DFT results

| Formula | Space group | System | experimental value | Functional | Remark | Result |
|---|---|---|---|---|---|---|
| MgZrPtPd | F-43m | (110) surface plane, 6.9 Å thick film | - | DFT-HSE06 | doubtful: it includes the strain energy of another functional's geometry | surface formation energy 1.40 J/m² |
| ZrTiSn | P4/nmm | Na(Zr) center, substituted fraction x = 1/8 | - | DFT-HSE06 | - | energy of substitution 2.05 eV |
| Cd3Zn2Se2Te3 | Imm2 | (100) surface plane, 8.7 Å thick film | - | DFT-HSE06 | - | surface formation energy 0.22 J/m² |
| BaZrO3 | I4/mcm | H substituting for O (6-fold site), 1 in 24 | - | r2SCAN+rVV10 | - | energy of substitution 5.92 eV |
| lacunar spinel V4GaSe8 | F-43m | - | - | DFT-PBEsol | - | N(E) within ~0.4 eV of EF 0.443 states/eV per atom; spin polarisation of the electronic states near the Fermi level -2.69 %; highest spin magnetic moment among all atomic sites 1.194 μB |
| BeCdSSe | P3m1 | - | - | DFT (LDA) | - | directionally averaged hole effective mass (harmonic mean) 0.330 m_e |
| YPt2Cu2 | I4/mmm | - | - | DFT-PBEsol | - | N(E) within ~0.4 eV of EF 0.352 states/eV per atom |
| BaCuSn2 | Cmcm | (001) surface, 9.2 Å film | - | vdW-DF-C09 | - | surface formation energy 0.94 J/m² |
| Ca4Zn2Al | R-3m | Hg(Al) center, substituted fraction x = 1/4 | - | DFT-PBEsol | - | N(E) within ~0.4 eV of EF 0.676 states/eV per atom |
| Ca3MgHg4As4 | P1 | - | - | HISS+SOC | - | calculated bandgap energy 0.52 eV |
| rhombohedral aluminium carbide | - | Na(Al) center (1-fold site), 6.25% Na doping | - | mTASK | doubtful: the moment doesn't fit the electron count, so bands are partly filled on this k-mesh | total magnetization of the cell 1.375 μB; highest spin magnetic moment among all atomic sites 0.436 μB |
| stibnite Sb2S3 | Pnma | Mo substituting for Sb (5-fold site), 1 in 16 | - | TASK | - | total magnetization of the cell 3 μB; highest spin magnetic moment among all atomic sites 2.534 μB |
| CoPt | I41/amd | - | CoPt (phase not stated): Young's modulus 196.13 GPa (tempered after quenching, partly ordered) | EAM (force field) | - | G_VRH 65.32 GPa; Young's modulus (Voigt–Reuss–Hill average) 179.8 GPa; single-crystal elastic constant C11 290.5 GPa; single-crystal elastic constant C12 219.1 GPa; single-crystal elastic constant C13 216.7 GPa; single-crystal elastic constant C33 297.3 GPa |
| YGa2Sb | P4/mmm | neutral Vac(Y) center, 32-atom supercell, referenced to the pure elements | - | SevenNet-0 (machine-learned potential) | - | defect formation enthalpy ΔHf 2.29 eV |
| NaSmSe2 | R-3m | - | - | PBEsol+U+SOC | - | highest spin magnetic moment among all atomic sites 4.940 μB; maximum absolute site-resolved orbital moment m_orb 2.828 μB |
| CuFeI4 | C2 | - | - | BEEF-vdW | - | highest spin magnetic moment among all atomic sites 3.402 μB |